Relaxed structures from a DFT study of the aqueous half-reaction [TiOCl2(OH)(H2O)2]⁻ + e⁻ ⇌ [TiCl2(OH)3(H2O)]²⁻

They can include metastable forms and fragments. Learned potentials proposed many of the starting structures.

A dissolved species (2 Cl, 3 H, 3 O and 1 Ti atoms, charge -2, doublet), relaxed in B3LYP-D4 in a continuum of water:
9
pbc="F F F"
Ti -0.005 0.298 -0.186
Cl -0.242 -1.67 1.433
Cl 0.22 2.234 -1.757
O 1.899 0.344 0.24
O -1.388 1.204 0.802
O -0.376 -0.944 -1.654
H 2.144 -0.332 0.889
H -0.527 -1.845 -1.33
H -1.725 0.709 1.563

A dissolved species (2 Cl, 5 H, 4 O and 1 Ti atoms, charge -2, doublet), relaxed in B3LYP-D4 in a continuum of water:
12
pbc="F F F"
Ti 0.313 0.035 -0.408
Cl -1.15 2.419 -0.939
Cl 1.8 0.192 -2.414
O 1.286 1.276 0.743
O -1.248 -0.737 -1.292
O -1.036 -0.263 1.558
O 1.192 -1.638 0.15
H 1.898 -1.91 -0.455
H -1.915 -0.068 -1.507
H -0.481 -0.386 2.345
H 0.893 2.162 0.733
H -1.55 -1.083 1.486

A dissolved species (2 Cl, 3 H, 3 O and 1 Ti atoms, charge -2, doublet), relaxed in B3LYP-D4 in a continuum of water:
9
pbc="F F F"
Ti -0.001 -0.058 0.132
Cl -0.108 -2.072 1.628
Cl 0.114 2.004 -1.368
O 1.934 0.008 0.255
O -1.314 0.868 1.198
O -0.653 -1.157 -1.363
H 2.32 0.721 -0.276
H -0.781 -2.08 -1.097
H -1.511 1.765 0.89

A dissolved species (2 Cl, 5 H, 4 O and 1 Ti atoms, charge -2, doublet), relaxed in B3LYP-D4 in a continuum of water:
12
pbc="F F F"
Ti -0.302 0.066 -0.368
Cl -0.879 -1.885 1.322
Cl -0.559 2.043 1.453
O -2.105 0.144 -0.981
O 0.554 1.441 -1.492
O 1.645 -0.03 1.066
O 0.576 -1.313 -1.478
H 1.367 0.722 1.627
H -2.74 -0.483 -0.606
H 0.491 -2.191 -1.076
H 0.544 2.306 -1.053
H 1.409 -0.819 1.587

A dissolved species (2 Cl, 3 H, 3 O and 1 Ti atoms, charge -2, doublet), relaxed in B3LYP-D4 in a continuum of water:
9
pbc="F F F"
Ti -0.139 -0.005 -0.021
Cl 2.08 -1.21 0.333
Cl -2.329 1.165 -0.376
O 0.748 1.747 0.128
O -0.756 -0.771 1.644
O -0.196 -0.759 -1.801
H 0.574 -1.31 -2.011
H 0.111 2.47 0.022
H -0.093 -1.326 2.082

A dissolved species (2 Cl, 5 H, 4 O and 1 Ti atoms, charge -2, doublet), relaxed in B3LYP-D4 in a continuum of water:
12
pbc="F F F"
Ti 0.128 0.398 -0.3
Cl 0.764 2.33 -1.761
Cl 2.635 -0.948 -0.464
O -0.639 -1.379 1.117
O 0.95 1.035 1.352
O -1.675 1.149 -0.045
O -0.284 -0.886 -1.711
H -0.932 -1.033 1.975
H -1.425 -1.801 0.737
H 1.819 0.633 1.499
H -1.799 1.988 -0.514
H 0.458 -1.486 -1.884

A dissolved species with 12 outer waters (2 Cl, 27 H, 15 O and 1 Ti atoms, charge -2, doublet), relaxed in B3LYP-D4 in a continuum of water:
45
pbc="F F F"
Ti 2.403 2.065 1.873
Cl 2.786 0.25 3.626
Cl 2.105 4.043 0.341
O 3.93 3.001 2.726
O 0.667 2.427 2.7
O 2.69 0.861 0.445
H 4.283 2.485 3.467
H 2.427 -0.082 0.496
H 0.337 1.742 3.308
O 0.241 -2.756 -1.569
H 0.094 -3.201 -2.433
H -0.612 -2.823 -1.08
O -3.33 -0.786 -1.612
H -4.286 -0.678 -1.721
H -2.955 -0.856 -2.523
O -1.373 0.893 -0.509
H -0.694 0.642 -1.184
H -2.182 0.434 -0.822
O -0.132 -3.922 -4.071
H 0.113 -3.335 -4.804
H -1.029 -4.221 -4.287
O -2.113 -2.699 -0.081
H -2.673 -2.083 -0.614
H -2.655 -3.486 0.079
O -0.749 -0.849 1.527
H -0.921 -0.144 0.853
H -1.286 -1.598 1.192
O -1.96 -0.951 -3.999
H -1.714 -1.864 -4.223
H -2.334 -0.581 -4.814
O 0.291 -0.119 -2.448
H -0.41 -0.227 -3.121
H 0.368 -1.031 -2.078
O -1.073 0.293 4.009
H -1.012 -0.144 3.126
H -1.872 0.838 3.956
O 1.719 -1.807 0.638
H 0.885 -1.471 1.042
H 1.412 -2.197 -0.204
O -1.541 3.037 1.299
H -1.522 2.345 0.606
H -0.712 2.857 1.824
O 4.625 5.548 2.84
H 5.396 5.576 3.424
H 4.368 4.575 2.801

A dissolved species with 12 outer waters (2 Cl, 27 H, 15 O and 1 Ti atoms, charge -2, doublet), relaxed in B3LYP-D4 in a continuum of water:
45
pbc="F F F"
Ti -0.779 0.338 0.027
Cl -1.307 -2.014 0.979
Cl -0.137 2.451 -1.05
O 1.082 -0.019 0.533
O -2.029 1.151 1.21
O -1.339 -0.385 -1.727
H 1.203 -0.83 1.051
H -1.793 -1.239 -1.675
H -2.373 0.667 1.992
O -2.52 3.773 1.745
H -3.305 3.977 1.216
H -2.317 2.828 1.526
O 2.926 -0.34 -1.4
H 3.236 -1.25 -1.187
H 2.234 -0.171 -0.7
O 4.684 1.562 -0.53
H 5.483 1.127 -0.199
H 4.128 0.83 -0.903
O 0.841 -1.254 -3.087
H 1.608 -0.857 -2.62
H 0.048 -0.846 -2.65
O -2.899 -0.505 3.33
H -3.851 -0.671 3.252
H -2.484 -1.218 2.805
O -4.399 -1.503 -0.103
H -4.406 -0.527 -0.238
H -3.496 -1.691 0.216
O -4.316 1.296 -0.388
H -3.543 1.325 0.223
H -3.908 1.441 -1.272
O 0.726 -3.374 -1.281
H 0.723 -2.673 -1.979
H 0.136 -3.025 -0.585
O -2.854 1.551 -2.789
H -2.278 2.301 -2.562
H -2.311 0.773 -2.477
O 2.775 1.849 1.531
H 2.115 1.196 1.179
H 3.495 1.836 0.862
O 3.373 -2.99 -0.623
H 3.892 -3.572 -1.198
H 2.428 -3.214 -0.819
O 3.789 0.769 3.828
H 3.431 1.144 2.982
H 4.286 -0.016 3.556

A dissolved species with 12 outer waters (2 Cl, 29 H, 16 O and 1 Ti atoms, charge -2, doublet), relaxed in B3LYP-D4 in a continuum of water:
48
pbc="F F F"
Ti -0.506 0.637 0.502
Cl -1.504 -1.591 2.161
Cl -1.052 2.294 2.541
O -2.287 0.783 -0.133
O 0.392 2.027 -0.533
O 1.268 0.298 1.739
O 0.193 -0.741 -0.796
H 1.151 0.054 2.684
H -3.075 0.49 0.367
H -0.098 -1.654 -0.622
H 0.379 2.933 -0.18
H 1.932 -0.303 1.317
O 2.358 -3.863 0.37
H 2.611 -4.074 1.282
H 2.606 -2.911 0.247
O 0.264 -0.064 4.299
H -0.345 -0.709 3.882
H -0.156 0.794 4.084
O -2.784 2.526 -2.088
H -2.097 2.363 -2.752
H -2.605 1.857 -1.368
O 2.687 -1.2 -0.002
H 3.332 -0.65 -0.509
H 1.799 -1.028 -0.432
O 2.059 1.691 -2.561
H 1.608 0.946 -3.018
H 1.451 1.864 -1.78
O 0.518 -0.493 -3.399
H 0.37 -0.626 -2.41
H 1.02 -1.27 -3.684
O -0.111 4.647 0.734
H -0.387 4.042 1.46
H 0.433 5.33 1.155
O 4.247 0.543 -1.459
H 4.76 0.149 -2.18
H 3.472 0.987 -1.904
O -0.367 -3.594 0.003
H -0.717 -3.096 0.772
H 0.595 -3.724 0.191
O -2.356 5.036 -0.939
H -2.482 4.146 -1.342
H -1.572 4.939 -0.358
O -4.317 -0.311 1.559
H -4.891 -0.944 1.1
H -3.543 -0.843 1.85
O -1.634 -6.018 -0.262
H -1.17 -5.155 -0.135
H -1.45 -6.516 0.548

A dissolved species with 12 outer waters (2 Cl, 29 H, 16 O and 1 Ti atoms, charge -2, doublet), relaxed in B3LYP-D4 in a continuum of water:
48
pbc="F F F"
Ti -0.552 0.002 1.063
Cl -0.676 -1.937 2.846
Cl -1.628 1.934 3.014
O -2.379 -0.259 0.517
O -0.057 1.473 -0.186
O 1.263 0.431 2.195
O 0.363 -1.275 -0.134
H 1.859 1.104 1.799
H -3.016 -0.646 1.136
H 0.374 -2.188 0.193
H -0.443 2.342 0.024
H 1.21 0.551 3.17
O 3.004 -0.881 -0.185
H 3.137 0.081 -0.082
H 2.009 -0.974 -0.189
O -3.054 1.188 -3.061
H -3.261 1.62 -2.197
H -2.998 0.236 -2.811
O -2.675 -1.383 -2.01
H -2.566 -1.028 -1.093
H -1.756 -1.499 -2.333
O 2.407 -2.783 1.93
H 2.726 -2.035 1.385
H 1.523 -2.502 2.24
O -0.239 1.392 -2.881
H -1.212 1.394 -3.027
H -0.15 1.426 -1.888
O -1.61 3.841 0.578
H -1.624 3.441 1.479
H -1.594 4.8 0.712
O 0.092 -1.381 -2.747
H 0.051 -0.422 -2.972
H 0.195 -1.359 -1.748
O 1.927 -4.327 -0.455
H 2.082 -3.828 0.375
H 2.183 -3.705 -1.17
O 2.536 1.893 0.275
H 1.58 1.83 -0.02
H 2.787 2.825 0.199
O -3.533 2.056 -0.477
H -2.937 2.776 -0.183
H -3.133 1.239 -0.087
O 2.702 -2.44 -2.501
H 2.999 -1.824 -1.797
H 1.82 -2.085 -2.751
O 0.431 0.385 4.821
H -0.272 0.99 4.496
H 0.101 -0.492 4.538

A dissolved species with 12 outer waters (2 Cl, 29 H, 16 O and 1 Ti atoms, charge -1, singlet), relaxed in B3LYP-D4 in a continuum of water:
48
pbc="F F F"
Ti -0.467 0.134 1.465
Cl 0.318 -2.23 1.764
Cl -1.742 2.008 0.604
O 1.006 0.866 1.65
O -0.233 -0.482 -0.636
O -1.152 0.254 3.199
O -2.687 -1.046 0.905
H -2.083 -0.011 3.368
H -0.719 -0.046 -1.403
H -0.375 -1.436 -0.743
H -3.044 -0.755 0.03
H -2.626 -2.026 0.843
O 2.195 -0.077 -2.006
H 2.997 -0.166 -1.427
H 1.431 -0.254 -1.417
O -3.657 -0.315 -1.567
H -2.879 -0.032 -2.099
H -4.024 -1.076 -2.042
O 3.064 2.319 0.594
H 2.74 2.57 -0.298
H 2.305 1.836 1.002
O 4.275 -0.055 -0.246
H 4.033 -0.709 0.45
H 3.961 0.811 0.109
O -0.628 3.142 -2.199
H 0.354 3.033 -2.172
H -0.912 2.986 -1.277
O -1.333 0.569 -2.793
H -0.679 0.215 -3.443
H -1.117 1.532 -2.698
O 0.759 -0.325 -4.362
H 1.406 -0.336 -3.621
H 0.711 -1.242 -4.669
O -2.319 -3.799 0.877
H -1.384 -3.634 1.108
H -2.29 -4.185 -0.012
O 2.073 2.643 -2.05
H 2.653 3.009 -2.735
H 2.134 1.656 -2.142
O 3.52 -1.861 1.73
H 3.879 -2.751 1.593
H 2.548 -1.983 1.721
O -3.892 -0.431 3.253
H -3.612 -0.703 2.343
H -4.121 -1.258 3.703
O 0.204 1.432 5.216
H -0.272 1.219 6.032
H -0.319 0.989 4.498

A dissolved species with 12 outer waters (2 Cl, 29 H, 16 O and 1 Ti atoms, charge -1, singlet), relaxed in B3LYP-D4 in a continuum of water:
48
pbc="F F F"
Ti 0.025 -0.895 0.41
Cl 0.093 -3.255 0.756
Cl -0.77 1.275 -0.543
O 1.66 -0.528 0.336
O -0.159 -1.526 -1.713
O -0.353 -0.478 2.187
O -2.5 -1.353 0.351
H -1.187 -0.83 2.574
H -0.084 -0.795 -2.376
H 0.571 -2.166 -1.961
H -3.039 -0.532 0.277
H -2.714 -1.899 -0.438
O 3.505 -2.463 -0.294
H 2.888 -1.755 0.014
H 4.299 -1.989 -0.583
O 1.854 -3.154 -2.379
H 2.251 -2.842 -3.207
H 2.525 -2.95 -1.679
O 0.248 0.478 -3.538
H 0.073 0.347 -4.484
H -0.295 1.237 -3.271
O -3.802 1.11 0.431
H -3.703 1.269 1.399
H -2.974 1.462 0.053
O 2.927 1.732 1.357
H 3.345 2.088 0.539
H 2.487 0.905 1.053
O -3.322 1.409 3.145
H -2.387 1.721 3.278
H -3.871 1.936 3.744
O -0.668 1.925 3.431
H -0.454 1.052 3.016
H -0.234 2.567 2.823
O -2.877 -1.371 3.116
H -3.168 -0.436 3.198
H -2.951 -1.564 2.158
O 0.705 3.363 1.459
H 1.542 2.835 1.487
H 0.189 2.904 0.768
O 3.907 2.621 -1.117
H 3.444 1.874 -1.577
H 3.419 3.417 -1.373
O -2.584 -2.835 -1.99
H -1.697 -2.41 -2.049
H -3.101 -2.441 -2.708
O 2.695 0.399 -2.112
H 2.325 0.046 -1.272
H 1.915 0.493 -2.695

A dissolved species with 12 outer waters (2 Cl, 25 H, 14 O and 1 Ti atoms, charge -1, singlet), relaxed in B3LYP-D4 in a continuum of water:
42
pbc="F F F"
Ti 0.111 2.187 1.863
Cl -2.154 1.995 2.182
Cl 0.937 3.872 3.194
O 0.449 2.563 0.104
O 0.855 0.751 2.262
H 1.193 2.162 -0.442
O -1.16 4.535 -0.959
H -0.672 5.037 -1.628
H -0.518 3.868 -0.615
O -1.589 -1.521 -0.28
H -1.363 -1.458 0.682
H -1.548 -0.604 -0.643
O -4.039 -2.67 -0.731
H -3.891 -3.321 -1.433
H -3.15 -2.263 -0.577
O 1.105 -3.676 1.975
H 2.009 -3.342 2.202
H 1.03 -4.553 2.379
O -1.325 0.936 -1.465
H -0.754 1.486 -0.889
H -2.075 1.538 -1.694
O -3.137 2.935 -1.991
H -3.894 2.972 -1.386
H -2.485 3.586 -1.629
O 0.945 -2.625 -0.629
H 0.033 -2.251 -0.629
H 0.972 -3.171 0.185
O 0.651 0.338 -3.267
H 0.577 0.886 -4.063
H -0.149 0.557 -2.728
O 3.496 -2.413 2.374
H 3.259 -1.739 1.688
H 4.273 -2.872 2.02
O 2.488 -0.647 0.522
H 1.911 -1.314 0.071
H 1.888 -0.166 1.14
O 2.353 1.402 -1.337
H 1.832 1.023 -2.084
H 2.513 0.639 -0.732
O -0.725 -1.569 2.336
H -0.1 -2.325 2.279
H -0.152 -0.771 2.37

A dissolved species with 12 outer waters (2 Cl, 25 H, 14 O and 1 Ti atoms, charge -1, singlet), relaxed in B3LYP-D4 in a continuum of water:
42
pbc="F F F"
Ti -0.903 0.987 -1.954
Cl -2.681 0.374 -3.27
Cl -1.136 3.173 -1.305
O 0.62 0.814 -2.913
O -0.863 0.02 -0.577
H 1.413 0.224 -2.725
O 1.664 -1.13 0.071
H 0.795 -0.734 -0.161
H 1.985 -0.587 0.831
O -3.629 0.602 0.532
H -3.433 1.263 1.234
H -2.746 0.347 0.205
O -1.577 -2.399 0.672
H -1.357 -1.578 0.177
H -0.781 -2.973 0.575
O 2.285 0.583 2.142
H 2.504 0.157 2.985
H 1.323 0.804 2.209
O 2.784 -0.617 -2.372
H 2.534 -0.826 -1.439
H 3.428 0.128 -2.32
O 0.861 -3.697 0.53
H 1.265 -2.808 0.366
H 1.042 -4.21 -0.272
O -2.723 2.457 2.418
H -1.849 1.997 2.37
H -3.034 2.31 3.324
O 2.216 3.013 -3.492
H 2.275 3.126 -4.453
H 1.561 2.288 -3.361
O -0.436 0.968 2.052
H -0.718 0.154 2.541
H -0.566 0.72 1.109
O -1.287 -1.368 3.202
H -0.572 -1.851 3.643
H -1.403 -1.822 2.329
O 4.358 1.673 -2.377
H 5.098 1.636 -3.002
H 3.667 2.219 -2.827
O -4.335 -2.016 1.212
H -3.438 -2.369 1.05
H -4.211 -1.054 1.042

A dissolved species (2 Cl, 3 H, 3 O and 1 Ti atoms, charge -2, doublet), relaxed in B3LYP-D4 in a continuum of water:
9
pbc="F F F"
Ti 0.307 0.163 0.029
Cl -2.11 -0.634 -0.199
Cl 2.671 0.948 0.261
O 0.206 -0.256 1.929
O 0.857 -1.387 -1.043
O -0.208 1.813 -0.818
H 0.09 -1.923 -1.298
H -0.666 -0.595 2.185
H -1.147 1.872 -1.047

A dissolved species (2 Cl, 3 H, 3 O and 1 Ti atoms, charge -2, doublet), relaxed in B3LYP-D4 in a continuum of water:
9
pbc="F F F"
Ti -0.202 0.184 0.222
Cl 0.889 -1.397 -1.47
Cl -1.282 1.718 1.876
O -0.622 -1.362 1.305
O 1.569 0.989 0.523
O -1.204 0.965 -1.238
H -0.353 -2.202 0.905
H 2.241 0.562 -0.03
H -1.036 0.543 -2.093

A dissolved species (2 Cl, 3 H, 3 O and 1 Ti atoms, charge -2, doublet), relaxed in B3LYP-D4 in a continuum of water:
9
pbc="F F F"
Ti -0.075 0.095 -0.039
Cl 0.199 -2.29 0.764
Cl -0.344 2.474 -0.845
O 0.047 0.701 1.808
O -1.695 -0.366 -0.97
O 1.683 -0.036 -0.904
H -2.092 0.354 -1.483
H 0.194 -0.025 2.433
H 2.085 -0.906 -0.763

A dissolved species with 12 outer waters (2 Cl, 27 H, 15 O and 1 Ti atoms, charge -2, doublet), relaxed in B3LYP-D4 in a continuum of water:
45
pbc="F F F"
Ti -0.304 0.104 0.723
Cl -2.184 -1.386 -0.176
Cl 1.629 1.551 1.463
O -0.036 -1.078 2.166
O 0.61 -0.216 -1.011
O -1.482 1.659 0.679
H 0.147 -0.87 -1.556
H -0.697 -1.697 2.552
H -2.378 1.552 0.311
O 4.296 0.219 -2.67
H 3.99 -0.154 -1.806
H 4.966 0.877 -2.434
O 3.132 -0.772 -0.374
H 2.192 -0.617 -0.688
H 3.227 -0.091 0.315
O 1.952 -2.762 1.3
H 1.283 -2.152 1.704
H 2.486 -2.167 0.731
O -1.628 3.298 2.819
H -1.265 4.141 2.51
H -1.56 2.695 2.03
O -1.243 -5.163 1.839
H -0.829 -4.751 1.036
H -2.041 -5.606 1.512
O -1.786 -2.918 3.324
H -1.617 -3.76 2.831
H -1.496 -3.097 4.231
O -2.34 2.675 -2.827
H -1.75 3.134 -2.185
H -2.923 2.134 -2.257
O -0.801 3.844 -0.805
H -0.996 3.068 -0.218
H 0.17 3.793 -0.953
O 1.733 1.408 -2.879
H 2.643 1.042 -2.93
H 1.283 0.826 -2.209
O 1.963 3.464 -1.085
H 1.923 2.779 -1.799
H 1.969 2.928 -0.264
O -0.059 -3.854 -0.248
H -0.679 -3.101 -0.322
H 0.719 -3.481 0.239
O -3.861 1.149 -0.974
H -4.814 1.122 -0.798
H -3.544 0.23 -0.85

A dissolved species with 12 outer waters (2 Cl, 27 H, 15 O and 1 Ti atoms, charge -2, doublet), relaxed in B3LYP-D4 in a continuum of water:
45
pbc="F F F"
Ti -0.468 -0.068 0.976
Cl -2.813 -0.784 0.241
Cl 1.822 0.683 1.732
O -0.451 -1.45 2.308
O 0.284 -0.706 -0.744
O -1.1 1.75 1.049
H -0.283 -1.32 -1.246
H -1.229 -2.027 2.417
H -1.977 2.026 0.706
O -3.428 2.986 -0.031
H -3.746 3.601 0.646
H -2.891 3.544 -0.647
O -1.728 4.356 -1.716
H -1.862 5.315 -1.763
H -0.922 4.232 -1.146
O -2.723 -3.335 2.111
H -2.924 -2.64 1.449
H -2.226 -4.001 1.611
O 0.287 3.841 0.004
H -0.162 3.063 0.429
H 1.12 3.462 -0.36
O 2.586 2.49 -0.805
H 2.245 1.908 -1.531
H 2.49 1.931 -0.006
O 1.56 0.737 -2.648
H 2.342 0.169 -2.82
H 1.045 0.227 -1.965
O -0.316 -4.727 -0.301
H 0.243 -4.284 0.392
H -0.891 -5.339 0.182
O 2.677 -1.738 -0.325
H 1.759 -1.38 -0.539
H 2.985 -1.107 0.349
O 1.266 -3.414 1.485
H 0.673 -2.694 1.827
H 1.869 -2.942 0.871
O -1.509 -2.792 -1.876
H -2.098 -2.286 -1.282
H -1.125 -3.495 -1.3
O -0.971 2.96 3.476
H -0.291 3.643 3.386
H -0.994 2.514 2.59
O 3.78 -1.03 -2.744
H 4.609 -0.552 -2.594
H 3.489 -1.327 -1.846

A dissolved species with 12 outer waters (2 Cl, 29 H, 16 O and 1 Ti atoms, charge -2, doublet), relaxed in B3LYP-D4 in a continuum of water:
48
pbc="F F F"
Ti 1.017 -0.032 -0.912
Cl 2.253 2.237 -1.613
Cl 3.123 -1.513 -1.333
O 0.133 -1.674 -0.17
O -0.432 1.106 -0.098
O 0.371 -0.197 -2.69
O 2.114 0.259 0.986
H -0.272 2.051 -0.236
H 0.797 0.249 -3.447
H 3.079 0.215 0.923
H 0.688 -2.458 -0.304
H 1.89 1.015 1.601
O 1.246 4.173 0.674
H 1.853 4.923 0.765
H 1.598 3.65 -0.082
O -3.182 -2.265 2.096
H -2.225 -2.143 2.301
H -3.536 -1.349 2.108
O -1.11 1.014 2.453
H -0.882 1.044 1.473
H -2.088 0.987 2.474
O 1.396 2.241 2.643
H 1.333 2.997 2.011
H 0.468 1.957 2.783
O -2.422 -2.275 -0.64
H -2.806 -2.391 0.257
H -1.455 -2.081 -0.465
O -0.463 -1.66 2.438
H -0.669 -0.703 2.577
H -0.222 -1.695 1.467
O -3.84 0.474 1.912
H -4.69 0.921 2.031
H -3.621 0.542 0.941
O 3.733 -0.858 -4.353
H 4.667 -0.604 -4.406
H 3.584 -1.067 -3.401
O -2.98 0.478 -0.647
H -2.892 -0.497 -0.754
H -2.037 0.765 -0.486
O 1.959 1.257 -4.647
H 2.633 0.537 -4.618
H 2.126 1.76 -3.824
O 1.939 -2.04 3.715
H 1.061 -1.921 3.271
H 1.792 -2.743 4.364
O -1.818 -1.648 -3.416
H -1.018 -1.117 -3.165
H -2.193 -1.921 -2.56

A dissolved species with 12 outer waters (2 Cl, 29 H, 16 O and 1 Ti atoms, charge -2, doublet), relaxed in B3LYP-D4 in a continuum of water:
48
pbc="F F F"
Ti 0.534 -0.458 -0.517
Cl 2.216 1.776 -1.516
Cl 2.505 -2.251 -0.632
O -0.569 -1.881 0.315
O -0.822 0.916 -0.003
O 0.12 -0.692 -2.34
O 1.645 0.107 1.285
H -0.533 1.826 -0.17
H 0.701 -0.43 -3.083
H 2.62 0.182 1.152
H -0.107 -2.733 0.346
H 1.36 0.94 1.766
O 0.865 2.293 2.607
H -0.083 2.065 2.731
H 0.871 2.958 1.878
O -1.501 -1.575 2.851
H -1.207 -1.727 1.915
H -1.643 -0.601 2.872
O 1.214 -1.625 3.536
H 0.236 -1.67 3.425
H 1.486 -1.077 2.772
O -2.126 -1.992 -3.203
H -1.302 -1.517 -2.928
H -2.574 -2.171 -2.352
O -1.68 1.175 2.511
H -1.381 1.043 1.564
H -2.621 1.444 2.426
O -3.437 0.566 -0.522
H -3.486 -0.416 -0.513
H -2.465 0.738 -0.381
O 2.019 0.217 -4.287
H 2.624 -0.542 -4.11
H 2.212 0.845 -3.562
O -4.365 1.6 1.818
H -4.645 2.511 1.64
H -4.106 1.232 0.931
O 3.562 -1.983 -3.599
H 4.511 -1.797 -3.537
H 3.266 -2.084 -2.665
O -3.059 -2.198 -0.539
H -3.51 -2.868 -0.005
H -2.126 -2.13 -0.174
O 4.256 0.222 0.364
H 3.883 0.834 -0.305
H 4.051 -0.661 -0.006
O 1.033 3.979 0.42
H 1.379 3.342 -0.246
H 0.176 4.264 0.068
